- clean W(110), surface W atom (bonded to H and 10 W; level with the adsorbate-free surface's top heavy atom) beside intact adsorbed acetone, coverage 0.88 per nm²: r2SCAN on r2SCAN+rVV10 geometries Bader charge of W (ground state) 0.02 e, Bader charge of W (with the core hole, counting its charge) -0.54 e